First-principles data

According to RPBE, diffusion of the Al self-interstitial along the coincidence interface of RuAl(110) with Ti-terminated TiN(111) (13:21 coincidence cell, rotation angle 11.3°, TiN strained by 1.7% and -1.2%) (remark: the same calculation in r2SCAN missed its lab check; an idealized interface; the defect's lowest form includes an antisite, and might come apart; may depend on the cell's width; a path might leave an antisite behind) has a migration barrier in the easiest direction minus the bulk's, plus the segregation energy of -0.92 eV.